Calculated properties

Task: estimate the harmonic transition-state theory on r2SCAN+rVV10//rev-vdW-DF2 result for the reaction iPr-dad* → CH3CH(CH3)NCHCH* + CH3CH(CH3)N* on Al-terminated NiAl(100) (iPr-dad: 1,4-diisopropyl-1,4-diazabutadiene) (remark: the same calculation in rev-vdW-DF2 missed its lab check on barriers).
Answer: decadic logarithm of the forward rate coefficient in s⁻¹ at 200 °C 7.0, decadic logarithm of the forward rate coefficient in s⁻¹ at 300 °C 8.1, decadic logarithm of the forward rate coefficient in s⁻¹ at 400 °C 8.9, base-10 logarithm of the per-site reverse rate constant in s⁻¹ at 300 °C and unit coverages 0.1 and common logarithm of the reaction probability per molecule striking the surface from the gas at 300 °C 0.0

Task: estimate the RPBE result for N diffusion along the coincidence interface of Rh(111) with N-terminated wurtzite AlN(000-1) (lattices matched 4:3 by surface cells, in-plane rotation 30°, AlN lattice strained to fit by -0.1% and -0.1%) (remark: the same calculation in r2SCAN missed its lab check; an idealized interface).
Answer: segregation energy relative to the most stable site in bulk Rh (negative = favourable) -0.60 eV

Q: What does transition-state theory on RPBE//r2SCAN+rVV10 give for the reaction O-H* + O-La(iPrCp)2* → (O)2La(iPrCp)* + iPrCpH (later ligand exchange; following O-H* + La(iPrCp)3 → O-La(iPrCp)2* + iPrCpH; the grafted La is bonded to one O and two OH of the surface) on hydroxylated h-La2O3(0001) with 10.0 OH/nm² (surface supercell of 1.20 nm²) (remark: r2SCAN+rVV10 missed its lab check on barriers)?
A: The base-10 logarithm of the barrier-crossing rate constant in s⁻¹ at 100 °C is 2.5, the base-10 logarithm of the barrier-crossing rate constant in s⁻¹ at 200 °C is 4.6, the base-10 logarithm of the barrier-crossing rate constant in s⁻¹ at 300 °C is 6.0 and the base-10 logarithm of the barrier-crossing rate constant in s⁻¹ at 400 °C is 7.0.

Q: What does ωB97M-V//r2SCAN+rVV10 give for the Mo(CO)6/Si0.5Ge0.5(100) adsorption system, clean p(2×2) substrate with buckled dimers (non-dissociative adsorption, θ = 0.82 nm⁻²) (remark: the same calculation in r2SCAN+rVV10 missed its lab check; one random arrangement of the alloy; at best metastable, as a reacted form is lower in r2SCAN+rVV10)?
A: The electronic adsorption energy ΔE_ads, exothermic negative is -0.62 eV.

Task: estimate the optB88-vdW//rev-vdW-DF2 result for Cu(CH3C(O)CHC(CH2)O) adsorbed on Al/Cu-terminated θ-CuAl2(101) (remark: the same calculation in rev-vdW-DF2 missed its lab check; some starts fell apart, so it may be short-lived).
Answer: reaction energy to form it from solid copper and gaseous CH4, H2O and H2 3.81 eV

Q: What does r2SCAN give for an H atom (of a hydroxyl; nearest O at 0.979 and 1.93 Å; its O has Zn at 2.00 Å (which has 5 O), In at 2.26 Å (6 O), In at 2.33 Å (6 O)) at an O vacancy holding two H (charge +2; as one H on metal and a hydroxyl; the missing O was bonded to 3 In and 1 Ga; nearest metals Ga at 1.8 Å, In at 2.2 Å, In at 2.5 Å, In at 2.8 Å and In at 3.6 Å) in amorphous In-Ga-Zn oxide (In:Ga:Zn = 10:1:1) (remark: such values missed their lab check, which had only other elements; a learned potential made the glass; includes a lasting rearrangement of the glass)?
A: The ²H quadrupolar coupling constant (C_Q) is 0.251 MHz and the η (EFG) is 0.04.

Q: What does PBEsol (partly with r2SCAN force constants) + T-matrix and Boltzmann transport give for a P atom occupying an O lattice site in rhombohedral GaInZnO4 [R3m] (1 × 10²⁰ cm⁻³ defects of charge -1 on oxygen sites surrounded by 3 Ga and 1 Zn, ordered structural model, phonon scattering by carriers ignored) (remark: the same calculation in r2SCAN missed its lab check on dopants that give free carriers; the defect's scattering is probably a little low; the real, disordered material conducts heat much less well)?
A: The lattice thermal conductivity along the c axis at 300 K is 12.6 W/(m K).

Task: estimate the rev-vdW-DF2 result for the reaction Co(CH2CHCH2)(CO)3* → Co(CO)3* + CH2CHCH2* on Co/Si-terminated CoSi2(110) (remark: this method missed its lab check; an adsorbed state has a lower form, perhaps behind a barrier; the path may rise further; only an estimate, as no saddle converged; further bonds break past the saddle).
Answer: activation barrier relative to the adsorbed reactant 0.10 eV

Q: What does HSE06 on r2SCAN geometries give for an ordered substitutional alloy with In occupying 1/16 of the Ge sites in Ge [Fd-3m] (neutral Ge15In supercell, space group F-43m, uniaxial tension along [111], all other stress components relaxed) (remark: on a coarse k-mesh that may miss the band edges)?
A: The HOMO–LUMO gap at the maximum r2SCAN stress (zero if the dopant introduces carriers) is 0.00 eV.

Task: estimate the HSE06 result for N on O's site next to N on O's site in HfO2 [Pca21] (charge +3, spin 1/2, on the O site with 3 Hf at a mean 2.10 Å and the O site with 4 Hf at a mean 2.18 Å, about C1 symmetry, nucleus: O with 3 Hf at 2.02 to 2.10 Å, 2.87 Å from the atom with the most spin) (remark: the electron may be partly the host's own).
Answer: ¹⁷O A_iso -6.58 MHz, ¹⁷O anisotropic HFCC A_aniso (A∥ = A_iso + 2A_aniso) -2.47 MHz, net spin within the atom's Voronoi cell 0.014 electrons, atomic s spin population ρ_s (PAW sphere) 0.001 electrons and p-projected spin magnetization within the atom's PAW sphere 0.011 electrons

Task: estimate the r2SCAN+rVV10 result for one H2 molecule in GeO2 with an amorphous structure (lowest-energy solute site in one amorphous cell, centred 3.01 Å from the nearest atom of the solute-free host, minimum solute–host separation r(H–O) = 2.75 Å) (remark: not checked against measurements; a learned potential made the glass).
Answer: incorporation energy E_inc (free-gas reference, negative means bound) -0.16 eV and zero-point energy correction to the solution energy 0.06 eV

Task: estimate the transition-state theory on ωB97M-V//r2SCAN+rVV10 result for the ligand transfer F* + SiCl4 → Cl* + SiFCl3, which hands Cl to a top Hf atom (originally bonded to 6 F; already with 1 Cl in place of as many F) on (100) HfF4 surface (cell area 1.52 nm²) (remark: r2SCAN+rVV10 missed its lab check on barriers).
Answer: log10 of the gas-surface reaction rate per open site in s⁻¹ at 1 Torr and 150 °C, gas phase as the initial state -3.8, log10 of the gas-surface reaction rate per open site in s⁻¹ at 1 Torr and 250 °C, gas phase as the initial state -3.0, log10 of the gas-surface reaction rate per open site in s⁻¹ at 1 Torr and 350 °C, gas phase as the initial state -2.5, log10(k/s⁻¹) from the adsorbed state at 150 °C 1.1, log10(k/s⁻¹) from the adsorbed state at 250 °C 3.0 and log10(k/s⁻¹) from the adsorbed state at 350 °C 4.4

Q: What does optB88-vdW//rev-vdW-DF2 give for the reaction Ir(EtCp)(chd)* → Ir(EtCp)* + chd* on Ir(211) (chd: 1,3-cyclohexadiene) (remark: the same calculation in rev-vdW-DF2 missed its lab check; an adsorbate's ring lies on the surface, and has nearly left its metal; no saddle was found on the path)?
A: The barrier along the proposed path, relative to the adsorbed reactant is 0.73 eV.

Task: estimate the RPBE//r2SCAN+rVV10 result for the ligand transfer F* + HBr → Br* + HF, which hands Br to a top La atom (originally bonded to 9 F) on (0001) LaF3 surface (cell area 1.33 nm²) (remark: not checked against measurements).
Answer: pre-reaction adsorption energy, negative for a bound state 0.01 eV, reaction energy from the separated reactants to the separated products 0.04 eV, reaction energy from the separated reactants to the adsorbed products, before desorption -0.15 eV and desorption energy of the volatile product 0.19 eV

Task: estimate the r2SCAN on r2SCAN+rVV10 geometries result for an unsupported (001) nanosheet comprising 6 cationic layers of antipolar Pbca-HfO2 (indexed to lattice parameters 10.0, 5.2 and 5.0 Å, clean slab, each 52 Å² surface cell containing 1 O vacancy and 2 La on outermost-layer Hf sites) (remark: not checked against measurements).
Answer: ΔE_sol(La) (hex. La2O3 in, monoclinic HfO2 out) -0.558 eV per La and doping-induced change in the vacuum level difference (dopant-side surface minus opposite surface) -2.41 eV

Q: What does PBEsol on rescaled r2SCAN geometries give for the bound O–vacancy pair, with the vacancy on the N site, in trigonal Nb2N [P-31m] (lowest-energy N site, O coordinated by 6 Nb, vacancy formation energy included, O referenced to O2 gas and N to the pure element) (remark: not checked against measurements)?
A: The energy of solution ΔE_sol (ZPE not included) is -0.55 eV and the ΔE_sol (with r2SCAN ZPE correction) is -0.52 eV.

Task: estimate the r2SCAN result for Y on Zr's site next to interstitial H in HfZrO4 [Pc] (net spin 1 μB at charge -1 and 0 μB at charge -2, in a metastable form at charge -1) (remark: one charge is never the lowest (negative U); this method missed its lab check).
Answer: (-2/-1) thermodynamic transition level above the valence band edge 1.70 eV and (-2/-1) thermodynamic transition level below the conduction band edge 2.76 eV

Q: What does RPBE ΔSCF on r2SCAN+rVV10 geometries give for an N atom (in C9H24N3Ti; bonded to 2 C and Ti; one of 2 alike) of reacted Ti(NEtMe)4 (split into C9H24N3Ti (on Si and Ti) and C3H8N (on Ti)) on TiSi2(001) (Strukturbericht C54, clean surface) (θ = 0.64 nm⁻²) (remark: its lab check passed, but had no case like this; the thin slab distorts; the surface is metastable, as it has a lower form; other products may be lower)?
A: The E_B(N 1s) (E_F = 0, calibrated to one experimental line) is 397.83 eV.

Q: What does ωB97M-V/SMD//B3LYP-D4 give for the reaction Si(OSiH3)2(OH)-OSiH3 + HF + H3PO4 (aq, Si-O cleavage, SiO2 cluster model) (reactants plus 3 explicit H2O, preformed etchant complex conc. 1 M, associative mechanism) (remark: this method missed its lab check)?
A: The first-intermediate (adduct) electronic energy relative to the free reactants is -28.4 kJ/mol.

Q: What does r2SCAN give for a Zn atom (bonded to 4 O; 3.59 Å from the defect) at an O vacancy with one H 3.0 Å away (charge -1; as H on metal; the missing O was bonded to 1 Ga and 2 Zn; the metals nearest to the vacant site are Ga at 1.6 Å, Zn at 1.7 Å, Zn at 2.0 Å, Zn at 3.0 Å and Zn at 3.2 Å) in amorphous multicomponent oxide with In, Ga and Zn cations in a mole ratio of 5:1:3 (remark: not checked against measurements; a learned potential made the glass; it may ionize in a larger cell; metals trap two of the electrons, and in HSE06 such forms are almost never as stable as charge +1; without the cell's charged background, about 0.2 eV higher per unit of positive charge; with the core hole its sign may differ)?
A: The initial-state Zn 1s core-level shift (CLS) from the mean Zn binding energy in the defect-free film is -0.29 eV and the change in the atom's initial-state Zn 1s binding energy on introducing the defect is -0.14 eV.

Task: estimate the PBEsol on HSE06 geometries result for a Fe atom occupying a Ga lattice site neighboring a B atom occupying a Ga lattice site in wurtzite GaN (charge +1, spin 3, about C1 symmetry, nucleus: Fe with 4 N at 1.94 to 2.06 Å, part of the defect and with the most spin) (remark: a state with opposed spins is lower; not HSE06's ground state).
Answer: net spin within the atom's Voronoi cell 3.844 electrons

Task: estimate the LAK on r2SCAN geometries result for ZnSe (F-43m) with a substitutional sodium concentration of 1.4×10²¹ cm⁻³ (6.25% of the zinc sublattice) (periodically repeated neutral dopants, lattice constants fixed at the undoped r2SCAN values, no SOC) (remark: not checked against measurements).
Answer: VBM position above E_F 0.183 eV and E_CBM − E_F 2.601 eV

Task: estimate the RPBE + harmonic transition-state theory on rescaled r2SCAN geometries and vibrations result for I hopping between interstitial positions in cubic AlRu [Pm-3m] (at the energy minimum I displaces one Al atom and sits on its lattice site) (remark: not checked against measurements; the lowest interstitial has a host atom off its site, which may take a high barrier to reach; the small cell strains the interstitial, raising its energy; the small cell strains the saddle, raising its energy; most of the impurity would be trapped at vacancies, so a measured diffusivity would be lower; reaching this path from the most stable site may cost more).
Answer: log₁₀ D (D in m²/s) at 100 °C -26.3, log₁₀ D (D in m²/s) at 400 °C -17.6, log₁₀ D (D in m²/s) at 800 °C -13.7, activation energy for diffusion from the Arrhenius slope at 400 °C 1.42 eV and log₁₀[D₀/(m² s⁻¹)] at 400 °C -7.0

Task: estimate the r2SCAN+rVV10 result for the band of the Si-H stretch of SiH bonded to three Ge (one mode per cell) at the reacting site before the step H* + H* → H2(g) (at neighbouring atoms of two dimers in one row (Si-H and Si-H)) on otherwise clean Si0.25Ge0.75(001)-2×1 (simulation cell of 2.5 nm²).
Answer: average interatomic distance in the bonds that stretch 1.495 angstrom and Cartesian spring constant between the bonded atoms along the internuclear axis 15.9 eV/Å²

Task: estimate the r2SCAN on r2SCAN+rVV10 geometries result for the 6-cation-layer unsupported (101) slab of anatase TiO2 (space group I41/amd) (2×1 cell, bare faces, 1 strontium in place of titanium and 1 oxygen vacancy per 39 Å² cell, dopants in the first cation layer from the surface) (remark: not checked against measurements; includes a lasting rearrangement of the host).
Answer: solution energy (taking up rock-salt SrO and giving off rutile TiO2) -0.038 eV per Sr and doping-induced change in the vacuum level difference (dopant-side surface minus opposite surface) -2.03 eV

Task: estimate the HSE06 on r2SCAN geometries result for an O atom (bonded to 2 In and 2 Zn; 3.13 Å from the defect) at interstitial H (charge -1; as H on metal; nearest metals Zn at 1.7 Å, In at 1.9 Å, In at 2.3 Å, In at 3.1 Å and In at 3.4 Å) in amorphous In-Zn oxide (In:Zn = 5:1) (remark: such values missed their lab check; a learned potential made the glass; usually not the lowest form at this charge).
Answer: nuclear quadrupole coupling constant C_Q of ¹⁷O -3.40 MHz

Q: What does r2SCAN+rVV10 give for the reaction Zr(NH2)2* + F* + NH3(g) → Zr(NH2)3* + HF(g) at the added Zr atom (originally bonded to 6 F) on β-phase ZrF4(100) with a single added ZrF4 unit (cell area 1.54 nm²) (remark: not checked against measurements; a state may be metastable)?
A: The ligand-uptake reaction energy is 0.88 eV.

Task: estimate the r2SCAN result for an O atom (bonded to 2 In, 1 Ga and 1 Zn; to 2 In and 1 Ga without the defect; 2.72 Å from the defect) at an O vacancy holding one H (charge -1; as H on metal; the missing O was bonded to 1 In, 1 Ga and 2 Zn; nearest metals Zn at 1.6 Å, Ga at 1.7 Å, Zn at 2.0 Å, In at 2.6 Å and Zn at 3.2 Å) in amorphous multicomponent oxide with In, Ga and Zn cations in a mole ratio of 4:2:3 (remark: such values missed their lab check; a learned potential made the glass; it may ionize in a larger cell; metals trap two of the electrons, and in HSE06 such forms are almost never as stable as charge +1).
Answer: nuclear quadrupole coupling constant C_Q of ¹⁷O -3.95 MHz and η (EFG) 0.61

Q: What does r2SCAN+rVV10 give for initially bare diamond(100), with symmetric dimers (2×1), after adsorbing 15.8 HF per nm² (cell area 1.01 nm²) (remark: r2SCAN+rVV10's magnetism here may be an artefact)?
A: The pre-modification mean Bader charge of surface C that becomes bonded to 1 added F is -0.04 e, the final-state mean Bader charge of surface carbon bonded to 1 added F is 0.57 e, the mean C–C back-bond length before modification, for back bonds that stay intact, surface C bonded to 1 of the added F is 1.469 angstrom and the average length of the unbroken C–C back bonds after surface modification, for surface C atoms with 1 added F attached is 1.562 angstrom.

Q: What does HSE06 on r2SCAN geometries give for an O atom (bonded to 2 Ga and 1 Zn; 3.46 Å from the defect) at an O vacancy holding two H (charge +2; as one H on metal and a hydroxyl; the missing O was bonded to 3 Ga; nearest metals Ga at 1.9 Å, Ga at 2.0 Å, Ga at 2.1 Å, Zn at 3.0 Å and Ga at 3.1 Å) in amorphous Ga-Zn oxide (Ga:Zn = 5:1) (remark: such values missed their lab check; a learned potential made the glass)?
A: The nuclear quadrupole coupling constant C_Q of ¹⁷O is 5.72 MHz.

Task: estimate the HSE06-D3(BJ)//r2SCAN+rVV10 with a ωB97M-V cluster correction result for the reaction O-GaMe2* + MeNH2 → O-GaMe(NHMe)* + CH4 (co-reactant's ligand exchange; following O-H* + GaMe3 → O-GaMe2* + CH4; the grafted Ga is bonded to one O and one OH of the surface) on (101) face of α-cristobalite (SiO2) bearing 4.9 single silanols (≡Si–OH) per square nanometre (simulation cell of area 1.63 nm²) (remark: not checked against measurements; includes a rearrangement of the surface).
Answer: adsorption energy prior to reaction (negative values indicate binding) -1.18 eV

Q: What does ωB97M-V/SMD//B3LYP-D4 give for the fourth transition state in the aqueous cleavage of the Si-N bond of SiF3-NHSi(OH)3 (a cluster model of silicon nitride) by F⁻ (3 further explicit waters, etchant at 1 mol/L, associative path; at this point: Si-N breaks)?
A: The Si–N(leaving group) Wiberg bond index is 0.06, the IAO charge on the central Si atom is 2.03 e and the intrinsic atomic orbital (IAO) charge of the departing nitrogen is -1.05 e.